First-principles data

At the r2SCAN level, Ni at the Σ7 (321)[-111] symmetric tilt grain boundary in bcc W (substituting for W 0.7 Å from the boundary plane, one solute atom per 0.94 nm²) (remark: this method missed its lab check) shows a segregation energy ΔE<sub>seg</sub> from a bulk W substitutional site (negative if bound) of -0.53 eV.